compound & space group & system & functional & remark & result \\
\hline
RhSb2Zr6 & #157 & - & DFT (r2SCAN) & - & length of lattice vector a 7.869 angstrom; unit cell dimension c 3.656 angstrom \\
K2H2MnOF5 & P21/m & - & hybrid DFT (HSE06) & not the ground state & length of lattice vector a 6.010 angstrom; unit-cell edge length b 8.168 angstrom; unit cell dimension c 6.470 angstrom \\
Au3Sb2Sn & #139 & Bi_{Sn} center, 1 in 5 & DFT (r2SCAN) & - & length of lattice vector a 4.029 angstrom; unit cell dimension c 17.25 angstrom; average distance from the dopant site to its 6 nearest neighbors 2.942 angstrom; relative change in mean atomic volume 0.510 % \\
Br2La2Si & #12 & - & rev-vdW-DF2 & - & length of lattice vector a 7.565 angstrom; unit-cell edge length b 4.380 angstrom; unit cell dimension c 10.27 angstrom; crystal density 4.688 g/cc; average nearest-neighbor distance ⟨d_NN⟩ 3.062 angstrom; average distance d_avg from Si to the 6 nearest atoms 3.047 angstrom \\
B7Mg & #12 & - & DFT (r2SCAN) & - & length of lattice vector a 10.05 angstrom; unit-cell edge length b 10.44 angstrom; unit cell dimension c 5.957 angstrom \\
GaNi6W & #123 & - & DFT (r2SCAN) & - & length of lattice vector a 3.572 angstrom; unit cell dimension c 7.120 angstrom; crystal density 11.07 g/cc; average nearest-neighbor distance ⟨d_NN⟩ 2.518 angstrom; average distance d_avg from W to the 12 nearest atoms 2.519 angstrom \\
HfS2Se2Sn & #156 & Br_{Se} center (site 2 of 4), 1 in 16 & r²SCAN+D3(BJ) & - & length of lattice vector a 3.726 angstrom; unit cell dimension c 24.36 angstrom; average distance from the dopant site to its 3 nearest neighbors 2.866 angstrom; relative change in mean atomic volume 0.444 % \\
Cr3Ir & Pm-3n & Ag substituting for Ir, 1 in 8 & DFT (r2SCAN) & - & length of lattice vector a 4.617 angstrom; average distance from the dopant site to its 12 nearest neighbors 2.635 angstrom; relative change in mean atomic volume 0.773 % \\
CaCu5-type Co5Y & - & Cu_{Co} center (6-fold site), 10% Cu & DFT (PBEsol) & - & length of lattice vector a 4.832 angstrom; unit cell dimension c 3.911 angstrom; average distance from the dopant site to its 6 nearest neighbors 2.417 angstrom; relative change in mean atomic volume 0.549 % \\
IrMoO5 & #38 & vanadium at the Mo position, 1 in 4 & DFT (r2SCAN) & - & length of lattice vector a 3.722 angstrom; unit-cell edge length b 3.884 angstrom; unit cell dimension c 12.32 angstrom; average distance from the dopant site to its 6 nearest neighbors 1.907 angstrom; relative change in mean atomic volume -1.636 % \\
Mg2PtSn & #123 & Cu_{Pt} center, 1 in 8 & DFT (r2SCAN) & - & length of lattice vector a 3.168 angstrom; unit cell dimension c 7.685 angstrom; average distance from the dopant site to its 8 nearest neighbors 2.731 angstrom; relative change in mean atomic volume 0.276 % \\
InGa7P6As2 & Cm & - & DFT (r2SCAN) & - & length of lattice vector a 25.80 angstrom; unit-cell edge length b 3.932 angstrom; unit cell dimension c 6.814 angstrom \\